Calculated properties

ordered Cd<sub>0.4</sub>Hg<sub>0.6</sub>Te (I-4m2, No. 119) | GGA-PBEsol | formation energy from the elements: -0.23 eV atom⁻¹
Ca<sub>2</sub>Rh (Fm-3m, No. 225) | HISS | mean density of states in a window of roughly ±0.2 eV centred on E<sub>F</sub>: 0.585 states/eV per atom | mean carrier speed at the Fermi energy: 5.446 10⁵ m/s
lead metaantimonate (PbSb<sub>2</sub>O<sub>6</sub>) (P-31m, No. 162), -1.5% biaxial strain in the (0001) plane | PBE0@PBE | theoretical minimum vertical band gap: 4.624 eV
Zn6STe5 (P3m1), -3% biaxial strain in the (10-10) plane | HSE | volume per atom: 26.5 Å³/atom
SrAuP (P6<sub>3</sub>/mmc, No. 194) | r²SCAN | volume per atom: 23.2 Å³/atom
BaPbZr<sub>2</sub>O<sub>6</sub> (Amm2, No. 38) | SevenNet-l3i5 (machine-learned potential) | formation energy from the elements: -2.83 eV atom⁻¹
Mo<sub>4</sub>Rh<sub>8</sub>Co<sub>3</sub>Ru (Cm, No. 8) | GGA-PBEsol | volume per atom: 13.2 Å³/atom
CBrAs (R3m, No. 160) | rVV10 | volume per atom: 28.5 Å³/atom